{"formula": "He–Pb pair (neutral atoms, isolated)", "case": "lowest unrestricted SCF solution located", "xc": "scalar-relativistic r2SCAN", "difference between the numbers of majority- and minority-spin electrons at 1.4 Å": 2, "difference between the numbers of majority- and minority-spin electrons at 1.5 Å": 2, "difference between the numbers of majority- and minority-spin electrons at 1.6 Å": 2, "difference between the numbers of majority- and minority-spin electrons at 1.8 Å": 2, "difference between the numbers of majority- and minority-spin electrons at 2 Å": 2, "difference between the numbers of majority- and minority-spin electrons at 2.2 Å": 2}
{"formula": "an isolated pair of neutral Li and Ta atoms", "case": "lowest electronic state found, spin-unrestricted", "xc": "scalar-relativistic LDA", "remark": "unlike r2SCAN's", "difference between the numbers of majority- and minority-spin electrons at 0.3 Å": 2, "difference between the numbers of majority- and minority-spin electrons at 0.35 Å": 0.00, "difference between the numbers of majority- and minority-spin electrons at 0.4 Å": 0.00, "difference between the numbers of majority- and minority-spin electrons at 1.6 Å": 0.00}
{"formula": "an isolated pair of neutral Y and Cs atoms", "case": "lowest electronic state found, spin-unrestricted", "xc": "scalar-relativistic CCSD(T)", "remark": "unlike r2SCAN's", "difference between the numbers of majority- and minority-spin electrons at 0.6 Å": 2, "difference between the numbers of majority- and minority-spin electrons at 1.1 Å": 0.00, "difference between the numbers of majority- and minority-spin electrons at 1.4 Å": 2, "difference between the numbers of majority- and minority-spin electrons at 1.5 Å": 2, "difference between the numbers of majority- and minority-spin electrons at 1.6 Å": 2}
{"formula": "Cl–Ca pair (neutral atoms, isolated)", "case": "lowest unrestricted SCF solution located", "xc": "scalar-relativistic CCSD(T)", "remark": "unlike r2SCAN's", "difference between the numbers of majority- and minority-spin electrons at 1 Å": 1}
{"formula": "Ba–Ir pair (neutral atoms, isolated)", "case": "lowest unrestricted SCF solution located", "xc": "scalar-relativistic r2SCAN", "remark": "spin-contaminated, so the true ground state's may differ", "difference between the numbers of majority- and minority-spin electrons at 0.9 Å": 1}
{"formula": "an isolated pair of neutral Y and Ta atoms", "case": "lowest electronic state found, spin-unrestricted", "xc": "scalar-relativistic r2SCAN", "difference between the numbers of majority- and minority-spin electrons at 0.35 Å": 4, "difference between the numbers of majority- and minority-spin electrons at 0.4 Å": 0.00, "difference between the numbers of majority- and minority-spin electrons at 0.45 Å": 0.00, "difference between the numbers of majority- and minority-spin electrons at 0.5 Å": 0.00, "difference between the numbers of majority- and minority-spin electrons at 0.6 Å": 0.00, "difference between the numbers of majority- and minority-spin electrons at 0.7 Å": 0.00}
{"formula": "an isolated pair of neutral Zr and Ru atoms", "case": "lowest electronic state found, spin-unrestricted", "xc": "scalar-relativistic r2SCAN", "difference between the numbers of majority- and minority-spin electrons at 0.9 Å": 0.00, "difference between the numbers of majority- and minority-spin electrons at 1 Å": 0.00, "difference between the numbers of majority- and minority-spin electrons at 1.1 Å": 0.00, "difference between the numbers of majority- and minority-spin electrons at 1.2 Å": 0.00, "difference between the numbers of majority- and minority-spin electrons at 1.8 Å": 0.00, "difference between the numbers of majority- and minority-spin electrons at 2 Å": 0.00}
{"formula": "Al–Ta pair (neutral atoms, isolated)", "case": "lowest unrestricted SCF solution located", "xc": "scalar-relativistic r2SCAN", "difference between the numbers of majority- and minority-spin electrons at 0.25 Å": 2, "difference between the numbers of majority- and minority-spin electrons at 0.3 Å": 2, "difference between the numbers of majority- and minority-spin electrons at 0.35 Å": 2, "difference between the numbers of majority- and minority-spin electrons at 0.4 Å": 2, "difference between the numbers of majority- and minority-spin electrons at 0.45 Å": 2, "difference between the numbers of majority- and minority-spin electrons at 0.5 Å": 4}
{"formula": "Be–W pair (neutral atoms, isolated)", "case": "lowest unrestricted SCF solution located", "xc": "scalar-relativistic r2SCAN", "remark": "spin-contaminated, so the true ground state's may differ", "difference between the numbers of majority- and minority-spin electrons at 0.25 Å": 0.00, "difference between the numbers of majority- and minority-spin electrons at 0.3 Å": 0.00, "difference between the numbers of majority- and minority-spin electrons at 0.35 Å": 0.00}
{"formula": "an isolated pair of neutral Cl and Lu atoms", "case": "lowest electronic state found, spin-unrestricted", "xc": "scalar-relativistic r2SCAN", "difference between the numbers of majority- and minority-spin electrons at 0.3 Å": 0.00, "difference between the numbers of majority- and minority-spin electrons at 0.35 Å": 0.00, "difference between the numbers of majority- and minority-spin electrons at 0.4 Å": 0.00, "difference between the numbers of majority- and minority-spin electrons at 0.45 Å": 2, "difference between the numbers of majority- and minority-spin electrons at 0.5 Å": 0.00, "difference between the numbers of majority- and minority-spin electrons at 0.6 Å": 0.00}
{"formula": "S–Cl pair (neutral atoms, isolated)", "case": "lowest unrestricted SCF solution located", "xc": "scalar-relativistic r2SCAN", "difference between the numbers of majority- and minority-spin electrons at 0.45 Å": 1, "difference between the numbers of majority- and minority-spin electrons at 0.5 Å": 1, "difference between the numbers of majority- and minority-spin electrons at 0.6 Å": 1, "difference between the numbers of majority- and minority-spin electrons at 0.7 Å": 3, "difference between the numbers of majority- and minority-spin electrons at 0.8 Å": 3, "difference between the numbers of majority- and minority-spin electrons at 0.9 Å": 1}
{"formula": "an isolated pair of neutral He and Tc atoms", "case": "lowest electronic state found, spin-unrestricted", "xc": "scalar-relativistic PBE0", "remark": "unlike r2SCAN's", "difference between the numbers of majority- and minority-spin electrons at 0.07 Å": 3}
{"formula": "Si–Co pair (neutral atoms, isolated)", "case": "lowest unrestricted SCF solution located", "xc": "scalar-relativistic CCSD(T)", "remark": "unlike r2SCAN's", "difference between the numbers of majority- and minority-spin electrons at 0.45 Å": 1}
{"formula": "P–Xe pair (neutral atoms, isolated)", "case": "lowest unrestricted SCF solution located", "xc": "scalar-relativistic r2SCAN", "difference between the numbers of majority- and minority-spin electrons at 2 Å": 1, "difference between the numbers of majority- and minority-spin electrons at 2.2 Å": 1, "difference between the numbers of majority- and minority-spin electrons at 2.4 Å": 1, "difference between the numbers of majority- and minority-spin electrons at 2.6 Å": 3, "difference between the numbers of majority- and minority-spin electrons at 2.8 Å": 3, "difference between the numbers of majority- and minority-spin electrons at 3 Å": 3}
{"formula": "an isolated pair of neutral K and V atoms", "case": "lowest electronic state found, spin-unrestricted", "xc": "scalar-relativistic MP2", "remark": "less sure, as one determinant describes the pair poorly; unlike r2SCAN's", "difference between the numbers of majority- and minority-spin electrons at 2 Å": 4, "difference between the numbers of majority- and minority-spin electrons at 2.2 Å": 4}
{"formula": "Li–Cr pair (neutral atoms, isolated)", "case": "lowest unrestricted SCF solution located", "xc": "scalar-relativistic r2SCAN", "difference between the numbers of majority- and minority-spin electrons at 0.07 Å": 3, "difference between the numbers of majority- and minority-spin electrons at 0.1 Å": 3, "difference between the numbers of majority- and minority-spin electrons at 0.125 Å": 3, "difference between the numbers of majority- and minority-spin electrons at 0.15 Å": 3, "difference between the numbers of majority- and minority-spin electrons at 0.2 Å": 3, "difference between the numbers of majority- and minority-spin electrons at 0.25 Å": 3}
{"formula": "S–Ga pair (neutral atoms, isolated)", "case": "lowest unrestricted SCF solution located", "xc": "scalar-relativistic r2SCAN", "difference between the numbers of majority- and minority-spin electrons at 1.8 Å": 1, "difference between the numbers of majority- and minority-spin electrons at 2 Å": 1}
{"formula": "Tl–Bi pair (neutral atoms, isolated)", "case": "lowest unrestricted SCF solution located", "xc": "scalar-relativistic LDA", "remark": "unlike r2SCAN's", "difference between the numbers of majority- and minority-spin electrons at 0.45 Å": 2, "difference between the numbers of majority- and minority-spin electrons at 2.2 Å": 0.00}
{"formula": "H–He pair (neutral atoms, isolated)", "case": "lowest unrestricted SCF solution located", "xc": "scalar-relativistic r2SCAN", "difference between the numbers of majority- and minority-spin electrons at 1.2 Å": 1, "difference between the numbers of majority- and minority-spin electrons at 1.3 Å": 1, "difference between the numbers of majority- and minority-spin electrons at 1.4 Å": 1, "difference between the numbers of majority- and minority-spin electrons at 1.5 Å": 1, "difference between the numbers of majority- and minority-spin electrons at 1.6 Å": 1, "difference between the numbers of majority- and minority-spin electrons at 1.8 Å": 1}
{"formula": "Ru–Cs pair (neutral atoms, isolated)", "case": "lowest unrestricted SCF solution located", "xc": "scalar-relativistic r2SCAN", "difference between the numbers of majority- and minority-spin electrons at 0.8 Å": 1, "difference between the numbers of majority- and minority-spin electrons at 0.9 Å": 1, "difference between the numbers of majority- and minority-spin electrons at 1 Å": 1, "difference between the numbers of majority- and minority-spin electrons at 1.1 Å": 1, "difference between the numbers of majority- and minority-spin electrons at 1.2 Å": 1, "difference between the numbers of majority- and minority-spin electrons at 1.3 Å": 1}
{"formula": "an isolated pair of neutral La and Hg atoms", "case": "lowest electronic state found, spin-unrestricted", "xc": "scalar-relativistic r2SCAN", "difference between the numbers of majority- and minority-spin electrons at 0.4 Å": 1, "difference between the numbers of majority- and minority-spin electrons at 0.45 Å": 1, "difference between the numbers of majority- and minority-spin electrons at 0.5 Å": 1, "difference between the numbers of majority- and minority-spin electrons at 0.6 Å": 1, "difference between the numbers of majority- and minority-spin electrons at 0.7 Å": 3, "difference between the numbers of majority- and minority-spin electrons at 0.8 Å": 3}
{"formula": "an isolated pair of neutral Li and Ar atoms", "case": "lowest electronic state found, spin-unrestricted", "xc": "scalar-relativistic r2SCAN", "difference between the numbers of majority- and minority-spin electrons at 1.2 Å": 1, "difference between the numbers of majority- and minority-spin electrons at 1.3 Å": 1, "difference between the numbers of majority- and minority-spin electrons at 1.4 Å": 1, "difference between the numbers of majority- and minority-spin electrons at 1.5 Å": 1, "difference between the numbers of majority- and minority-spin electrons at 1.6 Å": 1, "difference between the numbers of majority- and minority-spin electrons at 1.8 Å": 1}
{"formula": "N–Te pair (neutral atoms, isolated)", "case": "lowest unrestricted SCF solution located", "xc": "scalar-relativistic CCSD(T)", "remark": "unlike r2SCAN's", "difference between the numbers of majority- and minority-spin electrons at 1 Å": 1}
{"formula": "Mn–Os pair (neutral atoms, isolated)", "case": "lowest unrestricted SCF solution located", "xc": "scalar-relativistic MP2", "remark": "unlike r2SCAN's", "difference between the numbers of majority- and minority-spin electrons at 1.4 Å": 1}
{"formula": "Na–Au pair (neutral atoms, isolated)", "case": "lowest unrestricted SCF solution located", "xc": "scalar-relativistic r2SCAN", "remark": "spin-contaminated, so the true ground state's may differ", "difference between the numbers of majority- and minority-spin electrons at 1.2 Å": 0.00, "difference between the numbers of majority- and minority-spin electrons at 1.3 Å": 0.00}
{"formula": "Mg–Zr pair (neutral atoms, isolated)", "case": "lowest unrestricted SCF solution located", "xc": "scalar-relativistic r2SCAN", "remark": "spin-contaminated, so the true ground state's may differ", "difference between the numbers of majority- and minority-spin electrons at 1.3 Å": 4, "difference between the numbers of majority- and minority-spin electrons at 1.4 Å": 4, "difference between the numbers of majority- and minority-spin electrons at 1.5 Å": 4, "difference between the numbers of majority- and minority-spin electrons at 1.8 Å": 4, "difference between the numbers of majority- and minority-spin electrons at 2 Å": 4}
{"formula": "an isolated pair of neutral Al and Pt atoms", "case": "lowest electronic state found, spin-unrestricted", "xc": "scalar-relativistic r2SCAN", "difference between the numbers of majority- and minority-spin electrons at 0.25 Å": 1, "difference between the numbers of majority- and minority-spin electrons at 0.3 Å": 3, "difference between the numbers of majority- and minority-spin electrons at 0.35 Å": 3, "difference between the numbers of majority- and minority-spin electrons at 0.4 Å": 1, "difference between the numbers of majority- and minority-spin electrons at 0.45 Å": 1, "difference between the numbers of majority- and minority-spin electrons at 0.5 Å": 3}
{"formula": "Mo–Pd pair (neutral atoms, isolated)", "case": "lowest unrestricted SCF solution located", "xc": "scalar-relativistic Hartree-Fock", "remark": "unlike r2SCAN's", "difference between the numbers of majority- and minority-spin electrons at 1.2 Å": 6, "difference between the numbers of majority- and minority-spin electrons at 2.2 Å": 6}
{"formula": "K–Zr pair (neutral atoms, isolated)", "case": "lowest unrestricted SCF solution located", "xc": "scalar-relativistic ωB97M-V", "remark": "unlike r2SCAN's", "difference between the numbers of majority- and minority-spin electrons at 0.25 Å": 3, "difference between the numbers of majority- and minority-spin electrons at 0.8 Å": 1, "difference between the numbers of majority- and minority-spin electrons at 1.2 Å": 3}
{"formula": "Sc–Rb pair (neutral atoms, isolated)", "case": "lowest unrestricted SCF solution located", "xc": "scalar-relativistic r2SCAN", "difference between the numbers of majority- and minority-spin electrons at 1.3 Å": 2, "difference between the numbers of majority- and minority-spin electrons at 1.4 Å": 2, "difference between the numbers of majority- and minority-spin electrons at 1.5 Å": 2, "difference between the numbers of majority- and minority-spin electrons at 1.6 Å": 2, "difference between the numbers of majority- and minority-spin electrons at 1.8 Å": 2, "difference between the numbers of majority- and minority-spin electrons at 2 Å": 2}
{"formula": "As–Rh pair (neutral atoms, isolated)", "case": "lowest unrestricted SCF solution located", "xc": "scalar-relativistic MP2", "remark": "unlike r2SCAN's", "difference between the numbers of majority- and minority-spin electrons at 1.2 Å": 0.00}
{"formula": "Be–Na pair (neutral atoms, isolated)", "case": "lowest unrestricted SCF solution located", "xc": "scalar-relativistic Hartree-Fock", "remark": "unlike r2SCAN's", "difference between the numbers of majority- and minority-spin electrons at 0.07 Å": 3, "difference between the numbers of majority- and minority-spin electrons at 0.1 Å": 3, "difference between the numbers of majority- and minority-spin electrons at 1.2 Å": 3, "difference between the numbers of majority- and minority-spin electrons at 1.3 Å": 3}